Simulation summary

Formula	Symmetry	System	Theory	Remark	Isotropic part of the zinc-67 hyperfine coupling [MHz]	Zn-67 anisotropic HFCC A_dip (A∥ = A_iso + 2A_dip) [MHz]
wurtzite ZnO	-	V_Zn–Hᵢ pair, charge 0, spin 1/2, about C1 symmetry, nucleus: Zn with 4 O at 1.94 to 2.00 Å, 2.0 Å from the atom with the most spin, the lower in isotropic coupling's size of 2 such	PBEsol on HSE06 geometries	the isotropic part lacks core polarization	-12.2	-1.61
monoclinic InGaZnO₄	P2/m, no. 10	point defect P_O, Ga and Zn ordered in rows, charge 0, spin 1/2, on the O site with 2 Ga and 2 Zn at a mean 2.03 Å, about Cs symmetry, nucleus: Zn with 4 O at 1.92 to 2.04 Å and 1 P at 2.42 Å, 2.42 Å from the atom with the most spin	HSE	this charge is never the stable one; the isotropic part lacks core polarization	19.0	7.63